compound	case	functional	result
[Cd(C$_6$H$_6$O$_7$)(H$_2$O)$_3$] in water	distorted octahedral, singlet, ligand bound by 1 alcohol OH and 2 carboxyl O, protonated at carboxyl O and coordinated alcohol O; ligand, in any protonation state: citrate	B3LYP-D4/C-PCM with no outer waters	minimum Cd–O_carboxyl bond distance 2.254 angstrom; d$_{max}$(Cd–O_carboxyl) 2.301 angstrom; length of the Cd–OH bond to the ligand's alcohol group 2.372 angstrom; min. Cd–water bond length 2.323 angstrom; longest Cd–O(aqua) distance 2.337 angstrom
aqueous species Cd(C$_2$O$_4$)$_2$(H$_2$O)$_2$²⁻	distorted octahedral, singlet, ligand bound by 4 carboxyl O; ligand, in any protonation state: oxalate	B3LYP-D4/C-PCM with no outer waters	minimum Cd–O_carboxyl bond distance 2.277 angstrom; d$_{max}$(Cd–O_carboxyl) 2.297 angstrom; cadmium–water bond length 2.403 angstrom